DFT results

r2SCAN with HSE06 band edges gives Ru on Zr's site in monoclinic ZrO2 [P21/c] (in the growth that favours it most, with chemical potentials relative to the elements of 0 eV for Ru and -7.65 eV for Zr) (remark: not converged with the cell's size; not checked against measurements) a formation energy with Fermi level at valence band top (charge +3) of -1.91 eV. r2SCAN+rVV10 predicts that aluminum cluster containing 3 atoms, supported on ruthenium(0001) (lowest-lying isomer found, unreacted with the support) (remark: this method missed its lab check; the program warned about an electronic state) has an energy to detach one atom as an isolated adatom of 0.50 eV. PBE0-D3(BJ)//ωB97X-D3(BJ) predicts that the gas-phase ion-pair formation e⁻ + Fe(CO)3(PH3) → Fe(CO)3⁻ + PH3⁺ + e⁻ (remark: not checked against measurements; a ground state's spin is unsure) has a thermochemical threshold energy at 0 K of 9.36 eV. RPBE on r2SCAN+rVV10 geometries gives one Mo adatom on freestanding perfect 1H-WSe2 monolayer with the in-plane lattice expanded by 4% biaxially (remark: the same calculation in r2SCAN+rVV10 missed its lab check) a binding energy (at its deepest site, against the free atom, positive if bound) of 2.50 eV. a collision-limit estimate on r2SCAN-D4//PBE0-D3(BJ) predicts that the gas-phase reaction SiH2F2 → SiHF2 + H (remark: not checked against measurements) has a log10 of an upper bound on the high-pressure rate constant in s⁻¹ (200 °C) of -25.0, a log10 of an upper bound on the high-pressure rate constant in s⁻¹ (300 °C) of -17.7 and a log10 of an upper bound on the high-pressure rate constant in s⁻¹ (400 °C) of -12.5. RPBE on rescaled r2SCAN geometries predicts that interstitial P (P_{i}) in nickel monosilicide [Pnma] (most stable site, P takes a site of Ni and pushes that atom out, P next to 3 Ni and 4 Si, host Ni displaced off the lattice sites, P taken from PH3 with release of H2) (remark: not checked against measurements) has a solution energy (without zero-point energy) of 2.68 eV and a solution energy (with zero-point energy from r2SCAN) of 2.51 eV. LDA on r2SCAN+rVV10 geometries gives a protonic defect bonded to O at the (100) 180° domain wall of ferroelectric orthorhombic HfO2 (space group Pca2₁) (tetragonal motif maintained across the boundary, polar layers not offset, defect with charge +1 at (0.25, 0.75, 0.25) in the paraelectric parent cell, O site in 3-fold coordination, 51 Å² of boundary per defect, boundary motion via O ions shifting inside their own cation tetrahedra) (remark: not checked against measurements; the fixed cell favours places midway through a step; depends on the cell's width; a lower path may be missing; uncorrected for its images' field, which can attract the wall) a barrier for the wall to step through the defect (easier direction) of 0.558 eV, a barrier for the wall to step through the defect (harder direction) of 0.563 eV, a highest overall climb for the wall to pass the defect (easier direction) of 0.577 eV and a highest overall climb for the wall to pass the defect (harder direction) of 0.597 eV. r2SCAN+rVV10 predicts that an unsupported 6-cation-layer (100) slab cleaved from ferroelectric o-HfO2 (Pca21) (polar along c, both faces bare) (remark: this method missed its lab check) has a change from the bulk in the spacing between cation layers 1 and 2 (counted from the surface, mean of both faces) of 1.4 %, a change from the bulk in the spacing between cation layers 2 and 3 (counted from the surface, mean of both faces) of 0.9 % and a change from the bulk in the spacing between cation layers 3 and 4 (counted from the surface, mean of both faces) of 0.6 %. LDA on r2SCAN geometries gives glide on (111) with slip vector 1/2[1-10] in indium monoantimonide [F-43m] (shuffle-set slip) (remark: not checked against measurements) a unstable stacking fault energy (also relaxed sideways) of 568 mJ/m². RPBE gives the jump of one host Zr atom into a neighboring Zr vacancy in ZrSi2 [Cmcm] (3.67 Å jump with fractional vector 0, 0, -1) (remark: not checked against measurements) an energy barrier of 4.95 eV. r2SCAN+rVV10 gives the reaction NH2* + H* → NH3(g) (recombinative desorption) at two neighbouring top atoms (Ga-NH2 and Ga-H) on otherwise H-terminated GaN(0001) under −1.5% in-plane strain (θ_H = 0.75 ML, cell area 1.02 nm²) (remark: the surface rearranged as it relaxed) a zero-point correction to the activation barrier of -0.09 eV and a zero-point correction to the reaction energy (to the separated products) of -0.04 eV. r2SCAN+rVV10 predicts that a C atom (bonded to O and 2 C) of intact adsorbed acetone on bare Cu(111) (coverage 1.14 per nm²) has a bond length C-O of 1.23 Å, a bond length C-C of 1.49 Å and a height above the adsorbate-free surface's top heavy atom of 3.2 Å.